Q: What does DD-r²SCANH give for F$_6$In$_3$Tb in R3 (remark: 4f levels left out)?
A: The smallest vertical gap relative to the band gap E$_g$, both from DD-r2SCANH is 0.60 eV.

Task: estimate the r²SCAN+U with independent particles and r²SCAN+U's gap, where absorption reaches 1 per μm result for CuFeO$_2$ in I-4m2.
Answer: absorption onset (α = 1 μm⁻¹) 1.58 eV

Task: estimate the r²SCAN result for a (001)-oriented surface of AlCu$_3$GeS$_5$ in P2$_1$.
Answer: E$_{surf}$ 0.28 J m⁻²

Task: estimate the Boltzmann equation in r²SCAN result for Br$_4$Cl$_6$Cs$_2$Mg$_3$Rb$_2$ in Cmce (temperature: 300).
Answer: mean relative spectral width of the phonon modes at room temperature from Boltzmann transport theory at the r²SCAN level 9.19 %

Q: What does r²SCAN give for AlCoSi$_6$ in R-3?
A: The volume is 15.0 Å3/atom.

Q: What does r²SCAN give for Mg$_4$O$_{12}$SnW$_2$ in R-3 (temperature: 300)?
A: The largest principal value of the r2SCAN BTE lattice thermal conductivity tensor at room temperature is 7.40 W m⁻¹ K⁻¹, the average lattice thermal conductivity κ$_L$ at room temperature without isotope scattering (Boltzmann transport equation, r2SCAN) is 7.41 W m⁻¹ K⁻¹, the four-phonon contribution to the total scattering rate of heat-carrying phonons at room temperature (BTE, r2SCAN) is 2.9 %, the phonon mean free path at 50% cumulative lattice thermal conductivity at room temperature (BTE, r2SCAN) is 51.9 nm, the κ$_L$ along a at room temperature (BTE, r2SCAN) is 7.40 W m⁻¹ K⁻¹ and the b-axis κ$_l$ at room temperature obtained by solving the BTE with the r²SCAN functional is 7.40 W m⁻¹ K⁻¹.

Task: estimate the r²SCAN result for Bi$_2$Nb$_8$O$_7$ in I4/mmm.
Answer: bulk modulus 84 GPa

Task: estimate the r²SCAN result for Li$_2$Pt$_3$ in R-3m.
Answer: heat of formation -0.52 eV per atom

Task: estimate the r²SCAN result for Al$_3$Ti in I4/mmm.
Answer: λ × mean-squared phonon energy from r2SCAN (SOC correction included, if any) 158 meV² and logarithmically averaged phonon energy ħω_log 30.5 meV

Task: estimate the AMSET without the carriers' screening of phonons (r²SCAN's bands fitted to HSE06's, with spin-orbit coupling) result for CdTe$_2$ in Pa-3 (temperature: 600, bands: hse06, carriers: electrons, doping: 19).
Answer: relative contribution of polar optical phonons to electron scattering in the pure crystal at 600 K 87 %, inverse electron lifetime due to polar phonons in the impurity-free crystal at 600 K 125.1 per ps and thermoelectric power from AMSET for 10¹⁹ electrons/cm³ at 600 K -413 uV/K

Task: estimate the r²SCAN result for the (100) surface of SrLaNb2O3N3 in Pmc21.
Answer: ionization potential 3.43 eV

Q: What does r²SCAN+U give for BaCoO$_8$S$_2$ in C2/m?
A: The magnetic moment is 0.00 μ_B/atom.

Q: What does r²SCAN with independent particles and G0W0's gap, where absorption reaches 1 per μm give for Dy$_2$Se$_3$ in Pnma (remark: 0.67 eV above the gap)?
A: The absorption onset (α = 1 μm⁻¹) is 2.10 eV.

Task: estimate the r²SCAN, for one domain at 0 K result for Ba$_4$HfO$_{12}$Ti$_3$ in R3m.
Answer: absolute c-axis piezoelectric strain coefficient d$_{33}$ 7.3 pC/N

Q: What does HSE06 with spin-orbit coupling where it matters, at 300 K give for Ge$_2$SSe in P2$_1$/m (carriers: electrons)?
A: The electron density-of-states effective mass (HSE06) is 0.24 m_0.

Task: estimate the r²SCAN result for the (10-13) surface of MgCu2Sn in P63/mmc.
Answer: E$_{surf}$ 0.81 J m⁻²

Task: estimate the r²SCAN+rVV10 result for CsK$_2$P$_4$Pd$_2$Rb in Amm2.
Answer: shear elastic modulus 16 GPa and Young's modulus (Y) 40 GPa

Q: What does r²SCAN give for KBaSb in F-43m?
A: The heat of formation is -0.98 eV per atom.

Task: estimate the r²SCAN, quasi-harmonic to first order result for AlB2-type VB2 in P6/mmm.
Answer: average linear CTE at room temperature (r2SCAN) 6.0 10⁻⁶/K, mean linear CTE (300–1000 K, r2SCAN) 8.1 10⁻⁶/K, thermodynamic Gruneisen parameter γ$_{th}$ at room temperature from the r2SCAN meta-GGA 1.55 and constant-volume thermal pressure coefficient at room temperature from the r2SCAN functional 5.04 MPa/K
Experimentally, VB2 (P6/mmm) has a linear thermal expansion coefficient of 7.6 10⁻⁶/K (300 to 1300 K).

Task: estimate the r²SCAN result for a (210)-oriented surface of F$_5$KNaNbO in Pna2$_1$ (remark: perhaps lowered by a distortion).
Answer: E$_{surf}$ 0.32 J m⁻²

Q: What does HSE give for N$_3$O$_{10}$RbTi in P2$_1$/c?
A: The calculated VBM–CBM gap is 4.39 eV.

Q: What does r²SCAN+U give for BiFeO$_6$PbTi in Pc?
A: The volume is 12.6 Å3/atom.

Q: What does r²SCAN give for CuS$_2$Sc in P3m1?
A: The shear elastic modulus is 41 GPa and the Young's modulus (Y) is 107 GPa.

Q: What does r²SCAN with independent particles and HSE06's gap, where absorption reaches 1 per μm give for LaZnPO in P4/nmm (remark: 1.23 eV above the gap)?
A: The absorption onset (α = 1 μm⁻¹) is 2.64 eV.